DFT results

Crystal & System & Theory & Remark & Result \\
\hline
Ge(100)-(2×1), with one H on each dimer atom & Cl atom (bonded to Hf; one of 4 alike) of intact adsorbed HfCl4, coverage 0.78 per nm² & r²SCAN ΔSCF on r²SCAN+rVV10 geometries & its lab check passed, but had no case like this & Cl 2p3/2 BE (vs. E_vac of the adsorbate-free surface, one-point calibration to experiment) 204.27 eV \\
clean CoSi2(111) surface with Si–Co–Si trilayer termination & Cl atom (in Cl2Ga; bonded to Ga, and to Si of the surface) of reacted GaCl3 (split into Cl2Ga (on Co and Si) and Cl (on Co and Si)), adsorbed at a surface density of 0.91 × 10¹⁴ per cm² & PBEsol ΔSCF on r²SCAN+rVV10 geometries & its lab check passed, but had no case like this; other products may be lower & Cl 2p3/2 BE (vs. E_F, one-point calibration to experiment) 198.75 eV \\
amorphous SiO2 on amorphous InGaZnO4 & added Cl atom (bonded to 1 Zn at 2.43 Å and 2 In at 2.72 to 2.75 Å; 2.5 Å into the amorphous InGaZnO4 from the interface) at an O vacancy with added Cl (charge +1; 2.5 Å into the amorphous InGaZnO4 from the interface) in a stack & r²SCAN ΔSCF on HSE06 geometries & atoms' shifts narrowly missed their lab check; one small model of the interface; includes a wider rearrangement of the stack & Cl 2p3/2 photoelectron binding energy E_b (from the a-InGaZnO4 valence-band top, scale anchored to one experimental line) 197.60 eV \\
SiO2 on Si(110) & added Cl atom (bonded to 1 Si at 2.03 Å; 2.4 Å into the amorphous SiO2 from the interface) at a Si dangling bond (backed by two O and one Si) with added Cl (charge 0; 1.8 Å into the amorphous SiO2 from the interface) in a stack & PBEsol ΔSCF on HSE06 geometries & atoms' shifts narrowly missed their lab check; one small model of the interface & Cl 2p3/2 BE (vs. Si VBM, calibrated to one measured peak) 199.16 eV \\